First-principles data

We ran PBEsol at r²SCAN's lattice on Ge_Al-Si_Al in corundum (alumina) (C3-symmetric defect with net charge -2) and found that its mean distance from Si to 3 O neighbours (for the defect's Si) is 1.641 Å. We ran r2SCAN on Sc on Zr's site next to Si on Zr's site in monoclinic ZrO2 (space group P21/c) (charge -1, C1 symmetry) and found that its mean distance from Si to 3 O neighbours (for the defect's Si) is 1.648 Å and its net spin moment is 0 μB.